Calculated properties

With GGA-PBEsol, we obtain for the Ge atom at the [1$\bar{2}$10]-axis symmetric tilt grain boundary on the (20$\bar{2}$1) plane of hcp Ru (Γ = 1/0.72 atoms/nm²) (remark: the same calculation in r2SCAN missed its lab check) a segregation energy from a substitutional site in bulk Ru (negative if bound) (most stable site) of -0.66 eV. With RPBE, we obtain for S at the coincidence interface of Ru(0001) with N-terminated TiN(111) (one solute atom per 1.01 nm², matched at 16:13 surface cells, rotated by 13.9°, TiN strained by 0.3% and 0.3%) (remark: not checked against measurements; an idealized interface, with no sites tried inside the TiN) a segregation energy from a substitutional site in bulk Ru (negative if bound) (most stable site) of -1.82 eV.